- reaction HI* → H* + I* on Rh(111) precovered with 1.3 hfac per nm², 1.57 nm² cell, hfac: hexafluoroacetylacetonate: harmonic transition-state theory on r²SCAN+rVV10//rev-vdW-DF2 (remark: the same calculation in rev-vdW-DF2 missed its lab check on clean surfaces' barriers; the saddle is mainly another motion than the bond's breaking; the slab's lower magnetic state isn't used) log10 kf(200 °C) in s⁻¹ 12.8, log10 kf(300 °C) in s⁻¹ 12.9, log10 kf(400 °C) in s⁻¹ 12.9, log10 of the reverse reaction rate per site in s⁻¹ at unit coverages and 300 °C -4.5